Computed values

We ran HSE06 on Ca2Hf3Ta2O13 [P1] and found that its theoretical smallest direct gap is 5.48 eV.
We ran r2SCAN on Pt5SbTe4 [R3m] and found that its ΔEf is -0.37 eV per atom.
We ran r2SCAN on CsCu2Cl3 [Cmcm] and found that its calculated density is 3.93 g cm⁻³ and its cohesion energy is 3.23 eV per atom.
We ran r2SCAN on YPt2Ge2 [P4/nmm] and found that its ΔEf is -0.93 eV per atom.
We ran r²SCAN+U on Ba2La2CoTe2O12 [R-3] and found that its volume per atom is 13.8 A^3/atom.
We ran r2SCAN on NiAs-type titanium monotelluride (non-spin-polarized) and found that its shear elastic modulus is 49 GPa and its Young's modulus (Y) is 124 GPa.
When brownmillerite-type Ca2MnFeO5 is calculated with r²SCAN+U+rVV10 fit to orders, the magnon bandwidth W from a fit to the energies of magnetic configurations is 78 meV, the θCW (fit to energies of magnetic configurations) is -574 K and the spin-wave velocity vsw from exchange constants fitted to different magnetic orders is 25.7 km/s.
When Li2ReAl [P4/nmm] is calculated with r2SCAN, the bulk modulus K is 48 GPa.